1. reaction Al(N(CH3)2)(CH3)2* → Al(CH3)2* + N(CH3)2* on Mo(110): RPBE//rev-vdW-DF2 reaction barrier measured from the adsorbed reactant 0.41 eV, apparent activation barrier, referenced to the gas-phase reactant -0.45 eV
2. a shorted capacitor of polar (Pca21) Hf0.5Zr0.5O2 (111) between Ru(0001) electrodes, 6 cation planes thick, ordered alloy, hcp Ru strained to fit the film, abrupt single-domain model, polarization counted from cubic fluorite, with Nb in place of all the outermost cations and 1/2 O added for each outermost cation at its top interface, polarized away from the top interface: r²SCAN+rVV10 (remark: not checked against measurements) shift in the top-electrode electron injection barrier, referenced to the stoichiometric interface -0.44 eV
3. neopentane adsorbed on hydroxylated α-Al2O3(0001), with 15.3 bridging OH per nm², coverage 0.73 per nm², intact: r²SCAN+rVV10 adsorption-induced deformation energy of the surface 0.01 eV, deformation energy of the adsorbate 0.01 eV, E_int between the deformed adsorbate and surface -0.40 eV, adsorption energy contribution from nonlocal vdW correlation -0.26 eV
4. freestanding (100)-oriented nonpolar Pbcn HfO₂ thin film with a thickness of 5 cation layers, indexed on a 4.9 × 5.7 × 5.2 Å cell, bare: r²SCAN+rVV10 (remark: not checked against measurements) layer-averaged cation Bader charge (cation layer 1 from the surface, mean of top and bottom) 2.54 e, layer-averaged cation Bader charge (cation layer 2 from the surface, mean of top and bottom) 2.66 e, layer-averaged cation Bader charge (cation layer 3 from the surface, mean of top and bottom) 2.67 e